DFT results

the aqueous conversion of [Hf(SO3)(OH)2(H2O)3] (pentagonal bipyramidal, singlet, ligand bound by 2 O) to [Hf(HSO3)(OH)3(H2O)2] (octahedral, singlet, ligand bound by 1 O, protonated at O), balanced by liquid water; ligand, in any protonation state: sulfite by ωB97M-V/SMD//B3LYP-D4 with 12 explicit outer waters and a learned potential's vibrations (remark: not checked against measurements; unsure by about 10 kJ/mol) -> standard-state Gibbs free energy change (25 °C) 21.0 kJ mol⁻¹
aqueous conversion of [Co(C6H5O7)(H2O)3]⁻ (octahedral, quartet, ligand bound by 1 alcohol OH and 2 carboxyl O, protonated at coordinated alcohol O) to [Co(C6H5O7)(H2O)2]⁻ (trigonal bipyramidal, quartet, ligand bound by 1 alcohol OH and 2 carboxyl O, protonated at coordinated alcohol O), balanced by liquid water; ligand, in any protonation state: citrate by r2SCAN-D4/SMD//B3LYP-D4 with no outer waters (remark: not checked against measurements) -> standard-state Gibbs free energy change (25 °C) 17.4 kJ mol⁻¹
aqueous conversion of [Bi(OH)(H2O)5]²⁺ (pentagonal pyramidal, singlet) to [Bi(OH)(H2O)4]²⁺ (square pyramidal, singlet), liquid water as the balancing species by ωB97M-V/SMD//B3LYP-D4 with no outer waters (remark: not checked against measurements) -> standard-state Gibbs free energy change (25 °C) 4.6 kJ mol⁻¹
the aqueous conversion of [VOF3(H2O)2] (distorted octahedral, singlet) to [VOF3(H2O)] (square pyramidal, singlet), balanced by liquid water by PBE0-D3(BJ)/SMD//B3LYP-D4 with no outer waters (remark: not checked against measurements) -> standard-state Gibbs free energy change (25 °C) -3.0 kJ mol⁻¹
aqueous conversion of [Ni(C2H8N2)(OH)(H2O)3]⁺ (octahedral, triplet, ligand bound by 2 amine N) to [Ni(C2H8N2)(OH)(H2O)]⁺ (square planar, singlet, ligand bound by 2 amine N), balanced by liquid water; ligand, in any protonation state: ethylenediamine by PBE0-D3(BJ)/SMD//B3LYP-D4 with no outer waters (remark: not checked against measurements) -> standard-state Gibbs free energy change (25 °C) 37.0 kJ mol⁻¹
aqueous conversion of [Cu(NO2)(H2O)5]⁺ (octahedral, doublet, ligand bound by 1 N) to [Cu(NO2)(H2O)3]⁺ (square planar, doublet, ligand bound by 1 N), balanced by liquid water; ligand, in any protonation state: nitrite by PBE0-D3(BJ)/SMD//B3LYP-D4 with no outer waters (remark: not checked against measurements) -> standard-state Gibbs free energy change (25 °C) 9.8 kJ mol⁻¹
aqueous conversion of [Zn(C3H5NO2S)(H2O)2] (distorted trigonal bipyramidal, singlet, ligand bound by 1 amine N, 1 carboxyl O and 1 thiol S) to [Zn(C3H5NO2S)(H2O)4] (octahedral, singlet, ligand bound by 1 amine N and 1 thiol S), balanced by liquid water; ligand, in any protonation state: L-cysteinate by LC-ωPBE-D3(BJ)/SMD//B3LYP-D4 with no outer waters (remark: not checked against measurements) -> standard-state Gibbs free energy change (25 °C) 21.7 kJ mol⁻¹
the aqueous conversion of [Ni(HO2)2(H2O)4] (octahedral, triplet, ligand bound by 2 O, protonated at O ×2) to [Ni(HO2)(H2O2)(OH)(H2O)3] (octahedral, triplet, ligand bound by 2 OH, protonated at O and coordinated O ×2), balanced by liquid water; ligand, in any protonation state: peroxide by ωB97M-V/SMD//B3LYP-D4 with no outer waters (remark: not checked against measurements) -> standard-state Gibbs free energy change (25 °C) 7.5 kJ mol⁻¹
aqueous conversion of [Sr(C6H4O2)(H2O)6] (distorted dodecahedral, singlet, ligand bound by 2 phenolic O) to [Sr(C6H4O2)(H2O)7] (capped square antiprismatic, singlet, ligand bound by 2 phenolic O), balanced by liquid water; ligand, in any protonation state: catecholate by LC-ωPBE-D3(BJ)/SMD//B3LYP-D4 with no outer waters (remark: not checked against measurements) -> standard-state Gibbs free energy change (25 °C) 7.1 kJ mol⁻¹
aqueous conversion of [Si(C4H4O5)(OH)2(H2O)] (trigonal bipyramidal, singlet, ligand bound by 1 alcohol O and 1 carboxyl O, protonated at carboxyl O) to [Si(C4H5O5)(OH)3] (tetrahedral, singlet, ligand bound by 1 alcohol O, protonated at carboxyl O ×2), balanced by liquid water; ligand, in any protonation state: L-malate by ωB97M-V/SMD//B3LYP-D4 with no outer waters (remark: not checked against measurements) -> standard-state Gibbs free energy change (25 °C) -9.5 kJ mol⁻¹
the aqueous conversion of [Zr(C2H3O2)(OH)3(H2O)2] (distorted octahedral, singlet, ligand bound by 1 carboxyl O) to [Zr(C2H3O2)(OH)3(H2O)2] (pentagonal bipyramidal, singlet, ligand bound by 2 carboxyl O), ligand, in any protonation state: acetate by ωB97M-V/SMD//B3LYP-D4 with no outer waters (remark: not checked against measurements) -> standard-state Gibbs free energy change (25 °C) 5.6 kJ mol⁻¹
aqueous conversion of [Ru(HO2)(OH)3(H2O)2] (octahedral, triplet, ligand bound by 1 O, protonated at O) to [Ru(HO2)(OH)3(H2O)2] (octahedral, singlet, ligand bound by 1 O, protonated at O), ligand, in any protonation state: peroxide by LC-ωPBE-D3(BJ)/SMD//B3LYP-D4 with no outer waters (remark: not checked against measurements) -> standard-state Gibbs free energy change (25 °C) 28.6 kJ mol⁻¹
aqueous conversion of [Cu(CHN4)(H2O)2] (T-shaped, singlet, ligand bound by 1 ring N) to [Cu(CHN4)(H2O)] (linear, singlet, ligand bound by 1 ring N), balanced by liquid water; ligand, in any protonation state: tetrazolate by ωB97M-V/SMD//B3LYP-D4 with 12 explicit outer waters and a learned potential's vibrations (remark: not checked against measurements; unsure by about 10 kJ/mol) -> standard-state Gibbs free energy change (25 °C) 8.0 kJ mol⁻¹
the aqueous conversion of [Sn(C2O4)(OH)2(H2O)2] (octahedral, singlet, ligand bound by 2 carboxyl O) to [Sn(C2O4)(OH)2(H2O)3] (pentagonal bipyramidal, singlet, ligand bound by 2 carboxyl O), balanced by liquid water; ligand, in any protonation state: oxalate by LC-ωPBE-D3(BJ)/SMD//B3LYP-D4 with no outer waters (remark: not checked against measurements) -> standard-state Gibbs free energy change (25 °C) 23.2 kJ mol⁻¹
[TiF5(H2O)]⁻(aq) → [TiF5]⁻(aq) step (octahedral → TBP, both in the singlet state), liquid water as the balancing species by PBE0-D3(BJ)/SMD//B3LYP-D4 with no outer waters (remark: not checked against measurements) -> standard-state Gibbs free energy change (25 °C) 5.0 kJ mol⁻¹
the aqueous conversion of [Hf(H2PO2)(OH)3(H2O)2] (distorted octahedral, singlet, ligand bound by 1 O) to [Hf(H2PO2)(OH)3(H2O)3] (pentagonal bipyramidal, singlet, ligand bound by 1 O), balanced by liquid water; ligand, in any protonation state: hypophosphite by r2SCAN-D4/SMD//B3LYP-D4 with no outer waters (remark: not checked against measurements) -> standard-state Gibbs free energy change (25 °C) 24.1 kJ mol⁻¹
aqueous conversion of [Zn(C2H3O2)(OH)(H2O)3] (trigonal bipyramidal, singlet, ligand bound by 1 carboxyl O) to [Zn(C2H3O2)(OH)(H2O)] (tetrahedral, singlet, ligand bound by 2 carboxyl O), balanced by liquid water; ligand, in any protonation state: acetate by ωB97M-V/SMD//B3LYP-D4 with no outer waters (remark: not checked against measurements) -> standard-state Gibbs free energy change (25 °C) 4.8 kJ mol⁻¹
the aqueous conversion of [RuF4(OH)(H2O)]²⁻ (octahedral, doublet) to [RuF4(OH)]²⁻ (square pyramidal, quartet), balanced by liquid water by PBE0-D3(BJ)/SMD//B3LYP-D4 with no outer waters (remark: not checked against measurements) -> standard-state Gibbs free energy change (25 °C) 30.8 kJ mol⁻¹
aqueous conversion of [CuF2(OH)(H2O)]⁻ (square planar, doublet) to [CuF2(OH)]⁻ (T-shaped, doublet), liquid water as the balancing species by r2SCAN-D4/SMD//B3LYP-D4 with no outer waters (remark: not checked against measurements) -> standard-state Gibbs free energy change (25 °C) 20.3 kJ mol⁻¹
aqueous conversion of [Al(C5H8NO4)(OH)(H2O)4]⁺ (octahedral, singlet, ligand bound by 1 carboxyl O, protonated at amine N) to [Al(C5H7NO4)(H2O)3]⁺ (octahedral, singlet, ligand bound by 1 amine N and 2 carboxyl O), balanced by liquid water; ligand, in any protonation state: L-glutamate by r2SCAN-D4/SMD//B3LYP-D4 with no outer waters (remark: not checked against measurements) -> standard-state Gibbs free energy change (25 °C) 4.6 kJ mol⁻¹
aqueous conversion of [Cu(C3H4N2)(H2O)2]⁺ (distorted T-shaped, singlet, ligand bound by 1 ring N, protonated at ring N) to [Cu(C3H4N2)(H2O)3]⁺ (tetrahedral, singlet, ligand bound by 1 ring N, protonated at ring N), balanced by liquid water; ligand, in any protonation state: imidazole by LC-ωPBE-D3(BJ)/SMD//B3LYP-D4 with no outer waters (remark: not checked against measurements) -> standard-state Gibbs free energy change (25 °C) 12.8 kJ mol⁻¹
aqueous conversion of [In(CN)(H2O)6]²⁺ (pentagonal bipyramidal, singlet, ligand bound by 1 C) to [In(CN)(H2O)5]²⁺ (octahedral, singlet, ligand bound by 1 C), balanced by liquid water; ligand, in any protonation state: cyanide by ωB97M-V/SMD//B3LYP-D4 with 12 explicit outer waters and a learned potential's vibrations (remark: not checked against measurements; unsure by about 10 kJ/mol) -> standard-state Gibbs free energy change (25 °C) 3.0 kJ mol⁻¹
the aqueous conversion of [Ga(C3H5NO2S)(H2O)3]⁺ (octahedral, singlet, ligand bound by 1 amine N, 1 carboxyl O and 1 thiol S) to [Ga(C3H6NO2S)(OH)(H2O)3]⁺ (octahedral, singlet, ligand bound by 1 amine N and 1 carboxyl O, protonated at thiol S), balanced by liquid water; ligand, in any protonation state: L-cysteinate by ωB97M-V/SMD//B3LYP-D4 with no outer waters (remark: not checked against measurements) -> standard-state Gibbs free energy change (25 °C) 10.1 kJ mol⁻¹
aqueous conversion of [TiF3(OH)2]⁻ (trigonal bipyramidal, singlet) to [TiF3(OH)2(H2O)]⁻ (octahedral, singlet), liquid water as the balancing species by PBE0-D3(BJ)/SMD//B3LYP-D4 with no outer waters (remark: not checked against measurements) -> standard-state Gibbs free energy change (25 °C) 13.4 kJ mol⁻¹